Computed values

Within an optimally tuned hybrid (PBE-based, with a spin-orbit correction), ZnBeO2 (Pna21) is found to have a computed direct–fundamental bandgap difference (optimally tuned hybrid functional) of 0.00 eV.
Within PBEsol, with HSE06's band energies, CuAl$_{3}$P$_{2}$Se$_{2}$ (#115) is found to have a ρ$_{acoustic}$/ρ$_{total}$ for holes, to the nearest 5% of 5 %, a τ$_{m}$ (holes) of 31 fs, a hole mobility parallel to the c axis of a uniaxial crystal of 36 cm²/Vs, a full-matrix-element hole mobility along the axis where it is largest of 61 cm²/Vs, a magnitude of the Seebeck coefficient at a hole concentration of 10¹⁸ cm⁻³ in that model of 510 μV/K and a valence-band DOS mass m*$_{DOS}$ based on HSE06 band energies of 1.40 m_e.
Within Boltzmann equation in r²SCAN, CaMg2N2 (P-3m1) is found to have an off-diagonal fraction κ$_{OD}$/κ$_{L}$ at room temperature (BTE, r2SCAN) of 2.06 %, a r2SCAN anisotropy ratio (max/min) of the lattice thermal conductivity κ$_{L}$ at room temperature of 1.27, a minimum over directions of the r2SCAN lattice thermal conductivity (LTC) at room temperature of 12.8 W m-1 K-1, a mean phonon Γ/ω (r2SCAN, 300 K) of 1.6 % and a lattice thermal conductivity (κ$_{xx}$ + κ$_{yy}$ + κ$_{zz}$)/3 at room temperature (r2SCAN, BTE) of 15.14 W m-1 K-1.
Ti$_{3}$O$_{4}$ (#139) was studied in r2SCAN, where its formation energy from the elements equals -3.01 eV per atom.
CaRhCu (Pnma) was studied in r2SCAN, where its r.m.s. velocity on the Fermi surface equals 2.25 10⁵ m/s, its a-axis plasma energy ħω_p equals 1.92 eV, its ω$_{p}$,b equals 2.17 eV and its Drude plasma frequency for E ∥ c equals 1.96 eV.
Within r²SCAN+rVV10, InAsS$_{4}$ (#82) is found to have a modulus of rigidity (G) of 12 GPa and a Young's modulus E of 31 GPa.
Within r2SCAN, YFeAl (#189) is found to have a mass density of 4.96 g/cc, a decomposition energy (negative if stable) of 157 meV atom⁻¹, a cohesive energy (E$_{coh}$) of 4.29 eV per atom and a total density of states (TDOS) at E$_{F}$ of 0.80 per eV per atom.
Na2HgGeO4 (#82) was studied in r2SCAN, where its modulus of rigidity (G) equals 19 GPa and its Young's modulus E equals 53 GPa.
Ba$_{3}$SnBr$_{2}$ (#71) was studied in r²SCAN+rVV10, where its average volume per atom equals 40.5 Å^3/atom.
Within r²SCAN+U, the (10-10) surface of Mg2Ti3O8 (P63mc) is found to have a surface formation energy of 1.32 J m⁻².
La2Pt3Si (P21/m) was studied in anisotropic Eliashberg theory in r²SCAN, where its anisotropic Eliashberg T$_{c}$ (r2SCAN) equals 2.2 K.
stannite-type CuZn$_{2}$InSe$_{4}$ was studied in Boltzmann equation in r²SCAN+rVV10, where its off-diagonal fraction κ$_{OD}$/κ$_{L}$ at room temperature (BTE, r2SCAN) equals 1.80 %, its ratio of maximum to minimum directional lattice thermal conductivity at room temperature from the Boltzmann transport equation with the r2SCAN functional equals 1.00, its minimum principal component of κ$_{ph}$(300 K) from the BTE at the r²SCAN level equals 8.77 W m-1 K-1, its mode-averaged phonon linewidth normalized by frequency at room temperature in r2SCAN with van der Waals corrections equals 1.9 % and its lattice thermal conductivity (κ$_{xx}$ + κ$_{yy}$ + κ$_{zz}$)/3 at room temperature (r2SCAN, BTE) equals 8.78 W m-1 K-1.
Within HSE06, Ga2SnTe (I-42d) is found to have a valence-band N$_{v}$*K* at the HSE06 level of 1.7, a smallest eigenvalue of the HSE06 hole effective mass tensor of 0.35 m_e, a HSE06 hole effective mass along the heaviest direction of 0.35 m_e, a minimum vertical separation between the two highest valence bands near the VBM (HSE06) of 0.01 eV, an assured hole Fermi surface complexity factor (HSE06) of 1.7 and an assured valence-band density of states effective mass at the HSE06 level of 0.50 m_e.
Within r2SCAN, the (120) facet of ordered Mg$_{0.25}$Zn$_{0.75}$O (#31) is found to have a surface formation energy of 1.24 J m⁻².
Within DD-RSH-CAM, SrSm$_{2}$O$_{4}$ (#227) (remark: 4f levels left out) is found to have a computed DD-RSH-CAM minimum direct gap minus fundamental gap of 0.12 eV.
Within r²SCAN+rVV10, quasi-harmonic to first order, RuTeSe (#198) is found to have a mean linear thermal expansion coefficient at room temperature from r2SCAN of 7.4 10⁻⁶/K, a mean α$_{L}$ (r²SCAN, 300–1000 K) of 7.8 10⁻⁶/K, a r2SCAN Grüneisen parameter γ at room temperature of 1.53 and an isochoric temperature derivative of pressure at room temperature from r2SCAN of 2.98 MPa/K.